Crystal, Space group, System, Method, Remark, Result
Mg2RhAl4Ge2, C2/m, "zinc replacing aluminum, 1 in 16", DFT (PBEsol), -, unit-cell parameter a 5.702 angstrom; b 5.695 angstrom; unit-cell parameter c 10.21 angstrom; mean dopant-site bond length (CN = 11) 2.793 angstrom; atomic volume change ΔΩ/Ω_0 -0.476 %
BaMgO2, Pnma, "(0 0 1) surface, 6.0 Å film", HSE06 hybrid DFT, doubtful: it includes the strain energy of another functional's geometry, surface energy γ 0.8 J/m^2
CdSnBi2, I-42d, "neutral tin vacancy, 32-atom cell, from the pure elements", r2SCAN+rVV10, doubtful: it includes the strain energy of another functional's geometry, formation enthalpy 1.6 eV
Pb7S4Se3, P1, "As substituting for Se (site 2 of 3), 1 in 6", HSE06 hybrid DFT, -, calculated largest E_g near the Fermi energy 0.217 eV; calculated ε(lowest unoccupied) − ε(highest occupied) 0.000 eV
NiAu2CuSn2, Immm, "(0 1 0) surface, 8.3 Å film", DFT (PBEsol), -, work function Φ 4.6 eV
CoAg2Cu3, P-3m1, "(10-10) surface, 9.2 Å film", EAM (force field), -, surface energy γ 1.3 J/m^2
BaGa4O7, P63/m, -, DFT (PBEsol), -, calculated band-gap energy 3.1 eV
Sc3Pd12Sb, P4/mmm, "neutral scandium vacancy (site 1 of 2), 32-atom cell, from the pure elements", GAM, doubtful: it includes the strain energy of another functional's geometry, formation enthalpy 4.3 eV
Cd4S3Te, R3m, "(11-20) surface, 6.3 Å film", BLYP+D3, -, calculated band-gap energy 1.7 eV
Ca9Bi3N2, P-3m1, "neutral calcium vacancy (13-fold site), 28-atom cell", r2SCAN+SOC, "doubtful: the average over energy may be far from the value at the Fermi level itself, and can even change the other way", electronic density of states near the Fermi level (within about 0.4 eV) 0.128 states/eV per atom
HgIrCl6, C2, -, r2SCAN+D3(BJ), -, unit-cell parameter a 6.463 angstrom; b 11.24 angstrom; unit-cell parameter c 5.954 angstrom; density 5.003 g/cm^3; ⟨d_NN⟩ 2.364 angstrom; β (conventional cell) 111.7 deg
Ni5Al, P-62m, "(10-10) surface, 7.4 Å film", PBEsol+DMFT, -, max. long-lived d moment (PM state) 0.429 μ_B; largest unscreened (instantaneous) d-shell local moment 1.011 μ_B; quasiparticle mass enhancement factor m*/m_b 2.377
Ta2WMoO11, R3m, -, optB88-vdW, -, volume 15 Å³/atom
Y3PSe2, P-3m1, "(11-20) surface, 8.0 Å film", rMS-RPBEl, doubtful: it includes the strain energy of another functional's geometry, surface energy γ 1.0 J/m^2
Ti2Mo3Si3, Ibam, "(1 0 0) surface, 9.6 Å film", r2SCAN meta-GGA, -, electronic density of states near the Fermi level (within about 0.2 eV) 0.851 states/eV per atom
HfWZn4, F-43m, "neutral hafnium-on-zinc antisite defect, 24-atom cell", DFT-LDA, -, electronic density of states near the Fermi level (within about 0.4 eV) 0.591 states/eV per atom